Simulation summary

formula  space group  method  density of states within about 0.4 eV of the Fermi level [states/eV per atom]
PdRhRu12  P2/m  WC  1.103